Calculated properties

HSE06 hybrid DFT predicts that nitrogen on the oxygen site next to sodium on the zinc site in ZnO (zinc(II) oxide) (charge -1, spin 1/2, about C3v symmetry, nucleus: Zn with 4 O at 1.97 to 2.00 Å, 2.89 Å from the atom with the most spin) (remark: the isotropic part lacks core polarization) has a principal component of A(⁶⁷Zn) with the smallest absolute value of -4.97 MHz, an intermediate-magnitude principal value of the ⁶⁷Zn hyperfine tensor of -6.38 MHz and a largest-magnitude principal value of the ⁶⁷Zn hyperfine tensor of -6.38 MHz.